At the HSE06+D3 level, C2 Cu1 N3 (Cmcm, No. 63) shows a longest Cu–neighbour distance in the first coordination sphere of 1.809 Å.

At the DFT (r2SCAN) level, Cu2 Sn1 Te3 (Imm2, No. 44) (+3% biaxial strain in the (010) plane) shows a longest Cu–neighbour distance in the first coordination sphere of 2.625 Å and a relative change in the (010) interplanar spacing of -1.955 %.

According to DFT (r2SCAN), Ba1 Cu1 La1 O4 (I4mm, No. 107) (+3% biaxial strain in the (001) plane) (remark: doubtful: two programs disagree under PBEsol) has a longest Cu–neighbour distance in the first coordination sphere of 2.130 Å.

At the DFT-PBEsol level, Cu1 Ir1 Ti1 (Cmcm, No. 63) shows a longest Cu–neighbour distance in the first coordination sphere of 3.227 Å.

According to DFT (r2SCAN), Cu2 Ni1 Sc3 (Cmmm, No. 65) (+1.5% biaxial strain in the (001) plane) has a longest Cu–neighbour distance in the first coordination sphere of 2.836 Å and a relative change in the (001) interplanar spacing of -1.516 %.

According to r2SCAN+D3(BJ), Al1 C1 Cl4 Cu1 O1 (P-1, No. 2) (-1% uniaxial strain along [100]) has a longest Cu–neighbour distance in the first coordination sphere of 1.800 Å and a mean lateral strain ε_lat of 0.356 %.

According to DFT (r2SCAN), Ca2CuO3 (Immm) (-3% uniaxial strain along [100]) has a longest Cu–neighbour distance in the first coordination sphere of 1.940 Å and a mean lateral strain ε_lat of 0.345 %.

According to hybrid DFT (HSE06), ordered KCuSe0.25S0.75 (Imm2, No. 44) (+1.2% biaxial strain in the (010) plane) has a longest Cu–neighbour distance in the first coordination sphere of 2.464 Å and a relative change in the (010) interplanar spacing of -0.643 %.

According to DFT (r2SCAN), CuSi (Immm) (at 2.5 GPa) has a longest Cu–neighbour distance in the first coordination sphere of 2.729 Å and a volume change of -1.970 %.

According to hybrid DFT (HSE06), ordered CaCu2Te1.5Se0.5 (Cm, No. 8) (at 3 GPa) has a longest Cu–neighbour distance in the first coordination sphere of 2.865 Å and a volume change of -4.887 %.

According to DFT (r2SCAN), ordered CuBS1.5Se0.5 (C2, No. 5) (-1% biaxial strain in the (001) plane) has a longest Cu–neighbour distance in the first coordination sphere of 2.370 Å and a relative change in the (001) interplanar spacing of 0.775 %.

At the DFT (r2SCAN) level, BaYCuS3 (Cmcm) shows a longest Cu–neighbour distance in the first coordination sphere of 2.400 Å.